Simulation summary

Q: What does r2SCAN+U, scaled to measurement give for double perovskite CaBa$_2$TeO$_6$?
A: The Mn²⁺ emission energy (r2SCAN+U) is 2.35 eV.

Task: estimate the r2SCAN+U, scaled to measurement result for anhydrite II (CaSO$_4$).
Answer: Mn²⁺ emission energy (r2SCAN+U) 2.56 eV

Q: What does r2SCAN+U, scaled to measurement give for K2Mg2Be3F12 (P213)?
A: The Mn²⁺ emission energy (r2SCAN+U) is 2.12 eV.

Task: estimate the r2SCAN+U, scaled to measurement result for calcite CaCO$_3$ (R-3c, #167).
Answer: Mn²⁺ emission energy (r2SCAN+U) 1.99 eV